With LAK ΔSCF on r²SCAN geometries, we obtain for the metal atom (of those within 4 Å) whose 1s level changes most at an O vacancy (charge +2) in amorphous mixed oxide of indium, gallium and zinc in the atomic proportions 10:1:1 (remark: not checked against measurements; a learned potential made the glass; some sites aren't minima in HSE06; some sites include a lasting rearrangement of the glass) a scatter (1σ) of the core-level In 3d binding-energy shift (over 16 sites where that is In) of 0.27 eV.
With HSE06 ΔSCF, we obtain for an N atom (bonded to 3 Si at 1.70 to 1.73 Å; 6.1 Å from the defect's centre; 1.9 Å into the amorphous Si4O5N2 from the interface) at a Si vacancy (charge -1; spin moment 1 μB; 1.8 Å into the Si from the interface) in a stack of Si4O5N2/Si(001) stack (remark: atoms' shifts narrowly missed their lab check; one small model of the interface; the mean of any spin-split line) a core-level N 1s binding-energy shift (relative to the same atom without the defect) of -0.18 eV.
Calculations on the SiH(SiH3)2–Br + HF reaction in water (Si–Br cleavage, cluster model of Si following a halogen etch) (microsolvated by 3 additional H2O, c(etchant) = 1 mol/L, direct path without an adduct) with LC-ωPBE-D3(BJ)/SMD//B3LYP-D4 (remark: this method missed its lab check; the change with temperature is unreliable; rough, as its top isn't a saddle) yield a log10 of the Eyring rate per bond in s⁻¹ (80 °C, 1 mol/L of etchant) of 6.9.
With LDA on r²SCAN+rVV10 geometries, we obtain for a freestanding (111)-oriented nonpolar Pbcn ZrO2 thin film with a thickness of 5 cation layers (H2O adsorbed on both surfaces at 4 per 48 Å² each, indexed to lattice parameters 5.0, 5.6 and 5.2 Å) (remark: not checked against measurements; the Pbcn crystal isn't quite a minimum) an energy relative to the bulk monoclinic (P21/c) phase and free H2O at 0 K of 4.1 meV per cation.